crystal  space group  case  method  remark  result
Nb2CN  Amm2, orthorhombic  -  PET-OMat-S (machine-learned potential)  -  atomic volume 12.0 Å³ per atom
Pt4Sn3SiS4  P1  -  LAK  doubtful: it includes the strain energy of another functional's geometry  formation energy -0.63 eV/atom
MgLa2SiO6  R-3, rhombohedral  -  PET-OMat-S (machine-learned potential)  -  minimum optical phonon frequency ω_min at the Γ point (imaginary modes negative) 75.62 cm⁻¹; lattice thermal conductivity at 300 K, averaged over x, y and z 3.449 W/(m·K); κ_lat ⊥ c at 300 K 3.221 W/(m·K); lattice thermal conductivity in the c direction at 300 K 3.905 W/(m·K); directionally averaged lattice thermal conductivity at 300 K without isotope scattering 3.472 W/(m·K)
SnZn4Te5  Imm2, orthorhombic  -  DD-RSH-CAM+SOC  -  calculated lowest direct band-gap energy E_dir 1.892 eV
In3PAs2  I-4m2  -  DFT-r2SCAN  -  formation energy -0.38 eV/atom
SrGeTe2  R-3m, rhombohedral  -  SCAN0  -  calculated E_g 2.82 eV
CaIrPd  Imma, orthorhombic  -  PET-OMAD-S (machine-learned potential)  -  incompressibility 137 GPa
LiYPdSi  F-43m, cubic  -  DFT-HSE06  -  calculated lowest direct band-gap energy E_dir 1.173 eV
Sr2PdSe  R-3m, rhombohedral  -  PET-OMat-S (machine-learned potential)  -  atomic volume 31.1 Å³ per atom
LiKMoO4  I-4  -  BEEF-vdW  -  calculated E_g 4.42 eV
Rb2CsKAg4Se4  C2/m  on the lattice of Rb2CsKAg4Te4  DSH  -  calculated lowest direct band-gap energy E_dir 1.476 eV
Sr2NiCuP2  P-6m2, hexagonal  -  DFT-PBEsol  -  formation energy -0.88 eV/atom